Simulation summary

HSE06@PBE run on ZrGeTe4 (110) (space group Cmc21), film thickness 11.5 Å finished: electron affinity = 4.08 eV
r²SCAN run on HfZr2N3 (space group I4/mmm) finished: density of states within about 0.4 eV of the Fermi level = 0.283 states/eV per atom
PBE run on ordered In0.25Ga0.75P0.25As0.5Sb0.25 (space group Pmm2) (remark: doubtful: it includes the strain energy of another functional's geometry) finished: energy of mixing from In4PAs2Sb and Ga4PAs2Sb in the Pmm2 structure = -0.211 meV/atom
r²SCAN run on chalcopyrite AgGaS2 (space group I-42d), Se substituting for S, 1 in 16 finished: lattice constant a = 5.773 Å, lattice constant c = 10.42 Å, mean distance from the doped site to its 4 nearest neighbours = 2.528 Å, change in volume per atom = 0.890 %
PBEsol run on δ-WN (11-20) (space group P-6m2), film thickness 5.7 Å finished: surface energy = 2.03 J/m2
PET-OMat-S (machine-learned potential) run on Ge3SiO8 (space group Cmmm), Sb substituting for Si, 1 in 4 finished: substitution energy = 4.31 eV
PBE run on ordered In0.5Ga0.5N (space group P-4m2), Co substitutional on Ga, doped at 1 in 8, biaxially strained by -2% in the (001) plane finished: net spin moment of the cell = 4.078 μB, largest spin moment on one atom = 2.628 μB
PBEsol run on orthorhombic PtSi (001), film thickness 5.9 Å finished: density of states within about 0.2 eV of the Fermi level = 0.528 states/eV per atom
r²SCAN+D4 run on wurtzite AlAs (10-10), film thickness 17.4 Å finished: calculated smallest direct gap = 2.066 eV; vs measured: bulk AlAs (phase not stated): smallest direct gap = 3.13 eV (4 K)
PET-OMat-S (machine-learned potential) run on ordered Ge0.5Si0.5C (space group P-4m2), In substitutional on Ge, on 1 of 8 sublattice sites finished: substitution energy = 2.41 eV
LDA run on ordered Al0.75In0.25 (100) (space group I4/mmm), film thickness 10.5 Å finished: work function = 4.44 eV
optB88-vdW run on HfZrS4 (space group C2/m), sheet, 2 layers finished: ionization energy = 6.75 eV
PBEsol run on MgO2 (11-20) (space group R-3m), film thickness 4.8 Å finished: ionization energy = 4.21 eV
PET-OMat-S (machine-learned potential) run on VW2CN2 (space group Amm2) finished: lowest optical phonon at the zone centre (negative if imaginary) = 124.8 cm⁻¹
r²SCAN+D3(BJ) run on BiSb5Te9 (space group Cm) finished: formation energy = -0.15 eV/atom
PBE+D3(BJ) run on ordered W0.25Mo0.75S1.5Se0.5 (space group Pmm2) finished: calculated widest gap near the Fermi level = 0.770 eV, calculated gap between filled and empty levels = 0.770 eV